Calculated properties

At the BEEF-vdW, on RPBE's structures level, the Pd3Pt3BeTe2 (10-10) surface (P-62m) (slab: large) shows an adsorption energy of O by BEEF-vdW of 1.66 eV, an adsorption energy of OH by BEEF-vdW of 0.50 eV and an adsorption energy of O less that of OH by BEEF-vdW of 1.16 eV.
At the BEEF-vdW, on RPBE's structures level, the (011) surface of orthorhombic PtSi (Pnma) (slab: large) shows an adsorption energy of O by BEEF-vdW of -0.55 eV, an adsorption energy of CO by BEEF-vdW of -0.49 eV and an adsorption energy of O less that of CO by BEEF-vdW of -0.05 eV.